Calculated properties

1. TiAu2 in I4/mmm, +0.75% biaxial strain in the (110) plane: SOGGA electronic DOS in a window of about ±0.2 eV centered on the Fermi energy 0.615 states/eV per atom, mean Fermi speed 2.079 10⁵ m/s, degree of spin polarisation around EF 28.71 %, largest atomic spin magnetic moment 0.228 μ_B, E(ε) − E(0) 2.086 meV per atom, mean in-plane normal stress in the tension-positive convention 2.877 GPa
2. H6 Li1 Na2 V1 in Fm-3m: r2SCAN meta-GGA calculated Eg 0.00 eV